Calculated properties

Formula	Case	Functional	Remark	Minimum Br-Hf distance between adsorbate Br and surface Hf [Å]	Largest Δd(Br-H) on adsorption [Å]
HBr adsorbed on bare monoclinic HfO2(-111)	coverage 0.76 per nm², intact	r2SCAN+rVV10	at best metastable, as a reacted form is lower in r2SCAN+rVV10	3.05	0.007